DFT results

We ran SevenNet-0 (machine-learned potential) on RuNi₃Co₃Al (R3m) and found that its ΔH_f is -0.1 eV per atom.
When MgHg₂ZnTe₄ (P-4m2) (-1% strain applied along the [001] axis) is calculated with r2SCAN, the m_e* is 0.07 m_0.